Computed values

| formula | space group | functional | calculated least direct gap [eV] |
|---|---|---|---|
| Pb5Bi2Te8 | P-3m1 | DFT-HSE06 | 0.95 |